First-principles data

## YPtGe in Pnma, r2SCAN structure, axes b < a < c
r2SCAN + Boltzmann transport with a constant relaxation time results
remark: this method missed its lab check on Hall coefficients for a constant mean free path; a component's sign depends on the scattering that is assumed; so anisotropic that a polycrystal's value can lie far from the mean
ordinary Hall coefficient for B ∥ a and ω_cτ ≪ 1 at 295 K (R_H < 0 for electrons): 7.75 ×10⁻¹⁰ m³/C
initial slope dρ_H/dB of the ordinary Hall resistivity for B ∥ b at 295 K (negative if electron-like): 1.20 ×10⁻¹⁰ m³/C
low-field ordinary Hall coefficient R_H at 295 K for B ∥ c: 4.04 ×10⁻¹⁰ m³/C
low-field ordinary Hall constant at 295 K, averaged over field directions (positive if hole-like): 4.33 ×10⁻¹⁰ m³/C